Calculated properties

pristine (-111) facet of m-HfO$_2$, one impact of a neutral 50 eV Xe atom, incident along the normal, aimed at a point 0.1 Å from the highest Hf atom, on a line that passes 1.69 Å from O at the top and 0.10 Å from Hf 0.9 Å below the top, slab at 0 K, at the moment of the greatest force on the projectile | PBEsol on r2SCAN geometries (remark: not checked against measurements; one trajectory, not a mean) | potential energy change ΔE$_{pot}$ from the resting slab and far-off projectile: 30.10 eV
clean TiN(100) surface, one impact of a neutral 5 eV Cl atom, incident along the normal, aimed at a point 0.1 Å from the highest Ti atom, on a line that passes 0.10 Å from Ti 0.2 Å below the top and 0.10 Å from N 2.2 Å below the top, slab at 0 K, at the moment of the greatest force on the projectile | r2SCAN (remark: not checked against measurements; one trajectory, not a mean) | potential energy change ΔE$_{pot}$ from the resting slab and far-off projectile: 3.19 eV